Within PBE0-D3(BJ), the gas-phase reaction SBr → S + Br is found to have a reactant S-Br distance to the leaving group of 2.119 angstrom, a total Wiberg-Mayer bond index to the leaving ligand of 1.28, a relaxed bond force constant k$_{relaxed}$ for the bond that dissociates of 303 N/m, a total Bader charge of the departing ligand in the reactant complex of -0.03 e and an electronic dissociation energy with fragments kept at their geometries in the reactant of 267 kJ/mol.